First-principles data

- gaseous GeCl(OH)3, name: chlorotrihydroxygermane: CCSD(T)//ωB97X-D3(BJ) (remark: not checked against measurements) vertical ionization energy 12.02 eV, adiabatic ionization energy 11.18 eV, adiabatic electron affinity 0.73 eV, anion vertical detachment energy 3.17 eV
- the gas-phase dissociative ionization e⁻ + MoO2Cl(NEtMe) → MoO2(NEtMe)⁺ + Cl + 2 e⁻: PBE0-D3(BJ)//ωB97X-D3(BJ) (remark: not checked against measurements) thermochemical threshold energy at 0 K 12.22 eV
- Ir in Fm-3m, in tension along [211], other stresses relaxed: r2SCAN (remark: not checked against measurements; approximate; only a few wavevectors were tested) true stress at the first instability (by a soft phonon) 31.2 GPa, engineering tensile strain at the first instability 6.8 %
- amorphous-phase InGaZnO$_{4}$, O atom (bonded to 1 In, 1 Ga and 1 Zn at 1.80 to 2.13 Å), defect-free, melt-quenched sample 7: r2SCAN with semicore states (remark: such values missed their lab check; a learned potential made the glass) quadrupole coupling C_Q of ¹⁷O 4.27 MHz
- antipolar orthorhombic (Pbca) Hf$_{0.5}$Zr$_{0.5}$O$_{2}$ doped with 18.8 cat.% Sc, charge-compensated by oxygen vacancies on 4.69% of the O sites, σ = 0, single SQS configuration, Hf$_{13}$Zr$_{13}$Sc$_{6}$O$_{61}$: r2SCAN+rVV10 volume per cation site 33.11 Å³
- gaseous Mo(CO)2(PF3), name: dicarbonyl(trifluorophosphine)molybdenum: ωB97M-V//ωB97X-D3(BJ) Mo 5s share of the extra electron's orbital in the relaxed anion 46 %, Mo 4d share of the extra electron's orbital in the relaxed anion 13 %, C 2p share of the extra electron's orbital in the relaxed anion 10 %, P 3s share of the extra electron's orbital in the relaxed anion 6 %, share of the extra electron's orbital in the relaxed anion that lies outside the free atoms' occupied shells 18 %, root-mean-square radius of the extra electron's orbital in the relaxed anion 2.2 Å
- α-alumina in R$\bar{3}$c, Ru substitutional on Al (RuAl), total magnetization (μB): 3 for q = +2, 2 for q = +1: DD-r2SCAN mass-weighted displacement ΔQ between the charge states (+2/+1) 0.96 amu^½ Å, largest displacement of an atom between the charge states (+2/+1) 0.09 Å
- clean Pd(111) surface, O atom (in ClMoO2; bonded to Mo) of the adsorbed product of the step MoO2Cl2 → MoO2Cl* + Cl*, 0.95 nm⁻² coverage: r2SCAN on r2SCAN+rVV10 geometries (remark: the product may have lower forms) Bader charge of O (ground state) -0.79 e, Bader charge of O (with the core hole, counting its charge) -0.58 e, adsorbate's gain of Bader electrons with the core hole (which overstates the charge transfer) 0.83
- m-hafnium oxide, C substitutional on O complexed with a F substitutional on O (CO–FO), charge -1, on the O site with 4 Hf at 2.14 to 2.25 Å and the O site with 3 Hf at 2.04 to 2.14 Å, atom: C with 4 Hf at 2.11 to 2.14 Å, 1 F at 2.60 Å and 2 O at 2.68 to 2.73 Å, part of the defect: PBEsol ΔSCF on r2SCAN geometries (remark: such values missed their lab check) core-level C 1s binding-energy shift (relative to interstitial C at charge +4) -11.33 eV
- the aqueous cleavage of the Si-C bond of SiF3-CH3 (a cluster model of a low-k organosilicate) by HF2⁻, 1 further explicit water, etchant at 1 mol/L, associative path: ωB97M-V/SMD//B3LYP-D4 (remark: this method missed its lab check; with so few waters the separated reactants lie too high, so the etchant seems too reactive) Gibbs energy of the reactant complex relative to the separated reactants (25 °C) 27.9 kJ/mol, Gibbs energy of the first transition state relative to the separated reactants (Si-F forms and H transfer, 25 °C) 30.2 kJ/mol, Gibbs energy of the intermediate relative to the separated reactants (adduct, 25 °C) 2.9 kJ/mol, Gibbs energy of the second transition state relative to the separated reactants (Si-F forms, Si-C breaks and 2 H transfers, 25 °C) 120.5 kJ/mol, Gibbs energy of the product complex relative to the separated reactants (25 °C) -118.3 kJ/mol
- GeH$_{4}$ adsorbed on the bare (110) facet of Ta, coverage 0.81 per nm², reacted: split into GeH (on Ta) and 3 × H (on Ta), 3 Ge-H bonds opened: vdW-DF2 (remark: the same calculation in r2SCAN+rVV10 missed its lab check) reactive adsorption energy from the gas (negative if exothermic) -3.89 eV
- vapor-phase ligand metathesis of SiHCl$_{3}$ with Al(CH$_{3}$)$_{3}$ giving SiHCl$_{2}$CH$_{3}$ and Al(CH$_{3}$)$_{2}$Cl: transition-state theory with Eckart tunneling on PBE0-D3(BJ)//ωB97X-D3(BJ) (remark: not checked against measurements) log10 of the rate constant in cm³ molecule⁻¹ s⁻¹ (100 °C, high-pressure limit) -23.1, log10 of the rate constant in cm³ molecule⁻¹ s⁻¹ (200 °C, high-pressure limit) -21.4, log10 of the rate constant in cm³ molecule⁻¹ s⁻¹ (300 °C, high-pressure limit) -20.3, log10 of the rate constant in cm³ molecule⁻¹ s⁻¹ (400 °C, high-pressure limit) -19.5
- Ru in place of one Cu atom 3.6 Å below the Cu(100) surface: BEEF-vdW on rescaled rev-vdW-DF2 geometries (remark: the same calculation in rev-vdW-DF2 missed its lab check on pure metals) substitution energy (Ru taken from solid Ru, Cu returned to solid Cu) 0.94 eV, segregation energy (from the like site 5.4 Å deep, negative if this site is favored) 0.03 eV
- cyclo[C(CH$_{2}$CH$_{3}$)(O)CHCHCHCH]* + O* → cyclo[C(CH$_{2}$CH$_{3}$)(O)CHCCHCH]* + OH* on Rh(211): r2SCAN+rVV10//rev-vdW-DF2 (remark: the same calculation in rev-vdW-DF2 missed its lab check; a lower minimum lies just before the saddle; the slab's lower magnetic state isn't used) activation barrier from the separately adsorbed reactants 0.87 eV
- AlF$_{2}$I* → AlFI* + F* on Al/Rh-terminated RhAl(110): rev-vdW-DF2 (remark: this method missed its lab check) energy of the transition state relative to the gas-phase reactant -1.44 eV
- amorphous TiO2 with 4.1 OH per nm², TiCl4 adsorbed on a full inhibitor layer of butanethiol (bound by BuSH + OH* → C4H9S* + H2O; 2.7 per nm²), 1.46 nm² cell: HSE06-D3(BJ)//r2SCAN+rVV10 (remark: not checked against measurements; one patch of a glass that a learned potential made) molecular adsorption energy (negative if bound) -1.85 eV
- single Co adatom on Co(0001) with the in-plane lattice expanded by 3% in both directions: transition-state theory on RPBE (remark: not checked against measurements) rate per path of hopping in the easiest direction (25 °C) 1.3e+10 s⁻¹, rate per path of hopping in the easiest direction (100 °C) 3.7e+10 s⁻¹, rate per path of hopping in the easiest direction (250 °C) 1.3e+11 s⁻¹
- clean Mo(110) surface after uptake of 14.3 N atoms/nm², reaction 1/2 N2(g) → N(surface), surface area of 0.84 nm² per cell: r2SCAN+rVV10 (remark: this method missed its lab check; a rebuilt layer, which a real surface needn't reach) mean reaction energy (from zero up to this coverage) -1.45 eV, mean reaction energy (from 10.7 per nm² up to this coverage) -0.90 eV
- solid In2(C2H7N2)2(Me)4 (C2H7N2 has SMILES CN(C)[NH-]), hypothetical molecular crystal built by substitution in the Ga analogue's structure, P$\bar{1}$, 1 f.u. in the primitive cell: rev-vdW-DF2 (remark: the real compound may be bridged, and far less volatile) density 1.744 g/cm³, lowest optical phonon wavenumber at Γ 34 cm-1
- gaseous (hexafluoroacetylacetonato)(vinyltrimethylsilane)copper (Cu(hfac)(vtms)), F atom (bonded to C; one of 6 alike), gas phase, single molecule: r2SCAN ΔSCF on r2SCAN+rVV10 geometries (remark: its lab check passed, but lacked some of these elements) core-level F 1s binding energy (from the vacuum level, calibrated to one measured line) 693.86 eV, core-level F 1s binding-energy shift (relative to F bonded to H in gaseous HF) -0.44 eV, initial-state part of the F 1s shift (relative to F bonded to H in gaseous HF) 1.31 eV, final-state (screening) part of the F 1s shift (relative to F bonded to H in gaseous HF) -1.75 eV
- Si0.5Ge0.5(100)-(2×1), with one H on each dimer atom, Mo(CO)6 adsorbed, 1.22 nm² cell, gas at 10 Pa: transition-state theory on rev-vdW-DF2//r2SCAN+rVV10 (remark: not checked against measurements; one random arrangement of the alloy) log10 of the equilibrium fractional coverage by the intact molecule, ignoring reactions (250 °C) -10.1
- clean Al(111) surface, O atom (bonded to 3 Al of the surface; one of 3 alike) of reacted O3 (split into 3 × O (on Al)), 0.91 nm⁻² coverage: r2SCAN ΔSCF on r2SCAN+rVV10 geometries (remark: its lab check passed, but had no case like this; other products may be lower) core-level O 1s binding energy (from the Fermi level, calibrated to one measured line) 531.13 eV
- elementary step CHCO* + * → CH* + CO* on Ni(111): RPBE//rev-vdW-DF2 activation barrier from the adsorbed reactant 0.24 eV
- Ga–As bond cleavage in Ga(OH)$_{2}$(H$_{2}$O)-AsH$_{2}$ (a cluster model of GaAs) by H$_{3}$PO$_{4}$ in aqueous solution, microsolvated by 6 extra waters, 1 mol/L etchant, metal binds the entering ligand first: r2SCAN-D4/SMD//B3LYP-D4 (remark: this method missed its lab check; in ωB97M-V/SMD it lies below a neighboring minimum, so is no barrier from that side; the vibrations don't confirm a saddle; includes the metal's uptake of water; the metal may hold too few waters) Gibbs energy of the third transition state relative to the separated reactants (Ga-As breaks, 25 °C) -17.9 kJ/mol